Simulation summary

Calculations on H_i in amorphous InGaZnO4 (168-atom sample no. 7, Fermi level at the conduction band minimum, against ½H2) with HSE06 (relaxed in HSE06) (remark: a learned potential made the glass; not checked against measurements; includes a lasting rearrangement of the glass) yield a minimum formation energy across sites in the -1 charge state (O–H configuration with two electrons trapped nearby) of -0.05 eV.

Calculations on V_O in amorphous In-Ga-Zn-O (In:Ga:Zn = 2:1:1 at. ratio) (171-atom sample no. 2, Fermi level at the conduction band minimum, against ½O2) with HSE06 (relaxed in HSE06) (remark: a learned potential made the glass; not checked against measurements) yield a formation energy of the most favorable site in the 0 charge state of 2.59 eV.

With r²SCAN, we obtain for H_i in a-In-Zn-O (In:Zn = 2:1) (168-atom sample no. 4, Fermi level at the conduction band minimum, against ½H2) (remark: a learned potential made the glass; not checked against measurements) a formation energy of the most favorable site in the +1 charge state of -1.82 eV and a formation energy at the most stable site in charge state -1 (hydride only at charge -1) of 0.76 eV.

With r²SCAN, we obtain for V_O in a-Ga-Zn-O (Ga:Zn = 1:1) (162-atom sample no. 7, Fermi level at the conduction band minimum, against ½O2) (remark: a learned potential made the glass; not checked against measurements) a formation energy of the most favorable site in the +2 charge state of 2.89 eV and a formation energy of the most favorable site in the 0 charge state of 3.14 eV.

With HSE06 (relaxed in HSE06), we obtain for H_i in a-In-Ga-O (In:Ga = 1:1) (180-atom sample no. 3, Fermi level at the conduction band minimum, against ½H2) (remark: a learned potential made the glass; not checked against measurements; includes a lasting rearrangement of the glass) a minimum formation energy across sites in the -1 charge state (O–H configuration with two electrons trapped nearby) of 0.20 eV.

Calculations on interstitial H in a non-crystalline In-Ga-Zn mixed oxide (In:Ga:Zn = 1:1:2 by moles of metal) (mean over samples, Fermi level at the conduction band minimum, against ½H2) with DD-PBE0 (remark: a learned potential made the glass; not checked against measurements) yield a formation energy of the most favorable site in the +1 charge state of -0.58 eV and a formation energy at the most stable site in charge state -1 (hydride only at charge -1) of 0.18 eV.

With r²SCAN, we obtain for H_i in a-In-Ga-O (In:Ga = 1:5) (180-atom sample no. 6, Fermi level at the conduction band minimum, against ½H2) (remark: a learned potential made the glass; not checked against measurements; includes a lasting rearrangement of the glass) a minimum formation energy across sites in the -1 charge state (O–H configuration with two electrons trapped nearby) of 0.31 eV.